compound	space group	functional	V/N [Å³/atom]
BiSbO3	P21/c	r²SCAN	16.7